DFT results

## VBAsO in P4/nmm
SCAN+rVV10 results
E_f: -0.58 eV/atom

## InAlS3 in No. 221
r²SCAN results
E_f: -0.30 eV/atom

## C5H4N2S2 in No. 11
HSE06+D3(BJ) results
remark: doubtful: it includes the strain energy of another functional's geometry
E_f: 0.06 eV/atom

## FrKGaAgCl6 in F-43m
HSE results
E_f: -1.42 eV/atom

## Cu2Au6In in No. 71
GGA-PBEsol results
E_f: -0.06 eV/atom

## In2SbTe3 in No. 164
vdW-DF2 results
remark: doubtful: it includes the strain energy of another functional's geometry
E_f: -0.11 eV/atom

## Ca3Ag2Ga in No. 123
LDA results
E_f: -0.38 eV/atom

## Hf3GeN2 in No. 194
WC results
remark: doubtful: it includes the strain energy of another functional's geometry
E_f: -1.61 eV/atom

## Mg2BeHg9S6Te6 in No. 8
MS-B86bl results
remark: doubtful: it includes the strain energy of another functional's geometry
E_f: -0.29 eV/atom

## MgIrRuCoC in No. 47
OFR2 results
E_f: -0.03 eV/atom

## chalcopyrite CuInTe2
PET-OMAD-S+D3(BJ) (machine-learned potential) results
E_f: -0.12 eV/atom
experimental value: formation enthalpy = -107.1 kJ/mol

## FrHgCu2S2 in No. 12
BEEF-vdW results
E_f: -0.42 eV/atom

## LaNiRhSn2 in No. 129
PET-OMat-S (machine-learned potential) results
E_f: -0.68 eV/atom

## Al5GaSb5As in P1
GGA-PBEsol results
E_f: -0.16 eV/atom

## Sr2HfNbS6 in No. 123
r2SCAN+rVV10 results
remark: doubtful: it includes the strain energy of another functional's geometry
E_f: -1.81 eV/atom

## OsIn2 in Fddd
GGA-PBEsol results
E_f: 0.34 eV/atom